A surface In atom (bonded to 3 O; 1.3 Å below the adsorbate-free surface's top heavy atom) beside reacted Si2H6 (split into H3OSi (with O from the slab, with no bond to the surface) and SiH3 (on O)) on pristine surface of amorphous InGaZnO4 (adsorbate coverage of 0.86 per nm²) was studied in r²SCAN ΔSCF on r²SCAN+rVV10 geometries (remark: its lab check passed, but had no case like this; one small patch, and a learned potential made the glass; its calibration, in a metal, may not carry over; other products may be lower), where its core-level In 3d5/2 binding energy (from the vacuum level of the adsorbate-free surface, calibrated to one measured line) equals 450.11 eV.

The extrinsic stacking fault on (111) in Ag (space group Fm-3m, #225) was studied in RPBE on r²SCAN geometries (remark: not checked against measurements), where its fault energy equals 13.1 mJ/m².

CH3CH(CH3)NCCHNC(CH3)CH3 on the Co/Si-terminated (100) surface of CoSi was studied in r²SCAN+rVV10//rev-vdW-DF2 (remark: the same calculation in rev-vdW-DF2 missed its lab check; the slab's lower magnetic state isn't used), where its adsorption energy (negative if bound) equals -4.07 eV and its formation energy (against CH4(g), NH3(g) and H2(g)) equals 7.02 eV.

Within ωB97M-V//PBE0-D3(BJ), the gas-phase reaction InMe2(NMe2) → InHMe2 + MeN=CH2 (remark: not checked against measurements) is found to have an activation enthalpy at 298 K (one step) of 142.3 kJ/mol, a Gibbs energy of activation at 298 K and 1 bar (one step) of 142 kJ/mol, a Gibbs energy of activation at 500 K and 1 bar (one step) of 141 kJ/mol and a Gibbs energy of activation at 700 K and 1 bar (one step) of 140 kJ/mol.

Within optB88-vdW//rev-vdW-DF2, Hf(NH)F on the Hf/N-terminated (100) surface of HfN (remark: the same calculation in rev-vdW-DF2 missed its lab check) is found to have a formation energy (against Hf(s), HF(g), NH3(g) and H2(g)) of -3.57 eV.

Within r²SCAN + transition-state theory, hydrogen interstitial (H_i) in amorphous Ga-Zn oxide with Ga:Zn = 1:1 (simulation cell of 162 atoms, sample ID 6) (remark: a learned potential made the glass; the activation energy is too high, to judge by measurements) is found to have an activation energy of the defect's diffusivity (charge +1, 100 to 400 °C) of 1.10 eV and a log10 of the diffusivity's Arrhenius prefactor in cm²/s (charge +1, 100 to 400 °C) of -2.1.

The reaction O-MoCl4* + H2S → O-MoCl3(SH)* + HCl (co-reactant's ligand exchange; following O-H* + MoCl5 → O-MoCl4* + HCl; the grafted Mo is bonded to one O of the surface) on α-cristobalite SiO2(101) terminated by 4.9 non-geminal single silanol groups per nm² (in-plane supercell area 1.63 nm²) was studied in HSE06-D3(BJ)//r²SCAN+rVV10 (remark: not checked against measurements), where its adsorption energy before reaction (negative if bound) equals -0.71 eV, its reaction energy (from the separated reactants to the separated products) equals 0.02 eV, its reaction energy (from the separated reactants to the separated products, at the best site found) equals -0.15 eV, its reaction energy (from the separated reactants to the adsorbed products, before desorption) equals -0.49 eV and its desorption energy of the gaseous product equals 0.51 eV.

Within ωB97M(2)//PBE0-D3(BJ), the gas-phase reaction [NbBr5]2 → 2 NbBr5 (remark: not checked against measurements) is found to have a dissociation enthalpy at 298 K of 70.4 kJ/mol.

Within DFT-PBEsol, the band of the bend of OH bonded to two Hf (the 2nd highest in wavenumber of 5 such; one mode per cell) at the reacting site after the step O-H* + HfCl4 → O-HfCl3* + HCl on hydroxylated monoclinic HfO2(001), with 7.6 bridging OH per nm² (1.1 nm² cell) (remark: not checked against measurements; the product may have lower forms) is found to have an infrared intensity (per cell, field normal to the surface) of 0.7 km/mol.

Within LAK, La2InSi2 (space group Pbam, #55) (geometry optimized at the r²SCAN level, axis convention c < a < b) is found to have a mean Fermi velocity of 4.69 ×10⁵ m/s.

Within r²SCAN+rVV10, the ligand transfer F* + AlH(CH3)2 → H* + AlF(CH3)2, which hands H to a top Zn atom (originally bonded to 4 F and 1 O) on fluorinated wurtzite ZnO(10-10), with 11.9 F per nm² (1.34 nm² cell) (remark: the surface is metastable, as it has a lower form) is found to have a H-Zn distance at the transition state (a bond that the reaction forms) of 1.52 Å, a Al-F distance at the transition state (a bond that the reaction forms) of 2.77 Å, a Al-H distance at the transition state (a bond that the reaction breaks) of 2.47 Å and a lower bound on the transition state's imaginary frequency of 98 cm-1.

charge-compensated Sc-doped tetragonal ZrO2 (P42/nmc) with Sc on 6.25% of cation sites and vacancies on 1.56% of O sites (lattice-matched to the polar phase's (001) plane under -2% biaxial strain, own minimum-energy orientation, cation disorder from a single Zr30Sc2O63 SQS) was studied in DFT (LDA) (remark: the same calculation in r2SCAN+rVV10 missed its lab check), where its energy relative to the polar Pca21 film equals -24.3 meV per formula unit.

Within r²SCAN+rVV10, the perovskite modification of BaZrO3 ((001) film at +3% biaxial strain, space group Ima2, pseudocubic axes a ≤ b) (remark: this method missed its lab check; functionals disagree on how polar it is; the cell is polar, so this may be a frozen ferroelectric's response; its symmetry isn't settled; r2SCAN+rVV10 missed a lab check of how strain shifts anatase's soft mode) is found to have a soft-mode frequency along a of 31 cm-1, a soft-mode frequency along b of 31 cm-1, a soft-mode frequency along c of 103 cm-1, a soft-mode share of the ionic permittivity along a of 0.72, a soft-mode share of the ionic permittivity along b of 0.72 and a soft-mode share of the ionic permittivity along c of 0.46.

Within CCSD(T)//ωB97X-D3(BJ), the gas-phase ion-pair formation e⁻ + TaO(OMe)2 → TaO(OMe)⁺ + OCH3⁻ + e⁻ (remark: not checked against measurements) is found to have a thermochemical threshold energy at 0 K of 10.76 eV.

Within rev-vdW-DF2, CH2N/HfSi(210) (Si termination, lattice parameters b < c < a) is found to have a shortest bond from adsorbate C to surface Hf of 2.33 Å, a shortest bond from adsorbate N to surface Si of 1.82 Å, a shortest bond from adsorbate N to surface Hf of 2.15 Å, a C-H bond length within the adsorbate of 1.10 Å and a C-N bond length within the adsorbate of 1.41 Å.

Within transition-state theory on rev-vdW-DF2//r²SCAN+rVV10, the reaction NH3(g) → NH2* + H* (dissociative adsorption) at two neighbouring atoms of a step's edge (bare C and bare C) on otherwise H-passivated 4H-SiC(0001) surface with bilayer-high steps (in-plane supercell area 2.62 nm²) (remark: r2SCAN+rVV10 missed its lab check on barriers; a spin crossing wasn't calculated) is found to have a log10 of the rate of crossing the barrier in s⁻¹ (from the gas at 1 Torr, per free site, 1600 °C) of 4.6.

The reaction Hf(NEtMe)4 → Hf(NEtMe)3* + NEtMe* (dissociative adsorption) on bare β-phase Si3N4 (0001) surface (in-plane supercell area 1.50 nm²) was studied in ωB97M-V//r²SCAN+rVV10 (remark: r2SCAN+rVV10 missed its lab check on barriers), where its activation barrier (from the adsorbed state) equals 1.10 eV and its transition-state energy (relative to the separated reactants) equals -5.31 eV.

interstitial C at the asymmetric 31° grain boundary (-5 -3 4)/(-3 2 1) in θ-CuAl2 (site ranked 3 of 95 from the most stable by a learned potential, 0.91 solute atoms per nm²) was studied in r²SCAN + Landauer transport (remark: this method missed its lab check on pure metals' clean boundaries), where its specific resistance added to the clean boundary's equals 0.073 fΩ m², its specific resistance equals 1.07 fΩ m², its mean electron reflection probability (incident from the (-5 -3 4) grain) equals 51.1 %, its mean electron reflection probability (incident from the (-3 2 1) grain) equals 49.6 % and its Landauer conductance per area equals 0.4699 ×10¹⁵ S/m².

Within HSE06 on r²SCAN+rVV10 geometries, ferroelectric orthorhombic (Pca2_1) Hf0.5Zr0.5O2 with 1.56% uncompensated oxygen vacancies (per O site) ((001) film, 0% epitaxial strain, one Hf16Zr16O63 SQS supercell) (remark: not checked against measurements) is found to have a theoretical band gap (counting any defect levels) of 2.41 eV.

Within ωB97X-D3(BJ), the transition state of the gas-phase protolysis Pt(CH3)2(cod) + N2H4 → Pt(NH2NH)(CH3)(cod) + CH4 (singlet path; cod: 1,5-cyclooctadiene) is found to have a H-C distance (forming bond) of 1.42 Å and a H-C Mayer bond order (forming bond) of 0.49.

a 6-atom Ru cluster on bare IrO2(110) (lowest flat-lying form) was studied in r²SCAN+rVV10 (remark: may include a change of the surface itself; the thin slab distorts), where its shortest Ru-Ru distance within the cluster equals 2.35 Å, its shortest distance to a surface O atom equals 2.02 Å, its net Bader charge on the cluster equals 2.79 e, its net Hirshfeld spin moment on the cluster equals 0.5 μB and its adhesion energy against the free cluster frozen in this shape (positive if bound) equals 16.56 eV.

cyclo[C(CHCH3)CHCHCHCHCH]* → cyclo[C(CHCH2)CHCHCHCHCH]* + H* on Ru(0001) was studied in rev-vdW-DF2 (remark: not checked against measurements), where its reaction energy (each species adsorbed separately) equals -0.36 eV.

Within DFT-r2SCAN, Σ3 (441)/(225)[1-10] asymmetric tilt grain boundary in fcc Ir (remark: not checked against measurements) is found to have a work of separation of 5.20 J/m².

the gas-phase reaction Ti(MeCp)(OiPr)3 → Ti(MeCp)H(OiPr)2 + Me2CO was studied in transition-state theory on ωB97M(2)//PBE0-D3(BJ) (remark: not checked against measurements), where its log10 of the high-pressure rate constant in s⁻¹ (200 °C) equals -10.4, its log10 of the high-pressure rate constant in s⁻¹ (300 °C) equals -6.2 and its log10 of the high-pressure rate constant in s⁻¹ (400 °C) equals -3.3.